Compound	Symmetry	Method	Remark	Computed E<sub>gap</sub> [eV]
PtTlSbO<sub>6</sub>	P312, trigonal	vdW-DF2	doubtful: the gap is so narrow that the bands may be crossed or inverted	0.08
Zn<sub>2</sub>MnCaBaAs<sub>2</sub>O<sub>2</sub>	I4mm, tetragonal	DFT-r2SCAN	-	0.00